Calculated properties

orthorhombic TiMnO₄ (Pmn2₁, #31) by optB86b-vdW+U (remark: not the ground state) -> largest single-site spin moment (m_max) 3.072 μB
monoclinic CrFeB₈ (P2/m, #10), +1.2% biaxial strain parallel to (001) by PBEsol -> mean atomic volume 7.3 Å³/atom